PBE0 gives Rb2SrCaAsP (space group Pm) (+3% uniaxial strain along [100]) a calculated minimum direct band gap of 2.547 eV.
MACE-MPA-0 (machine-learned potential) predicts that Mg2HfGa (space group P4/mmm) has a cell volume per atom of 19.5 A^3/atom.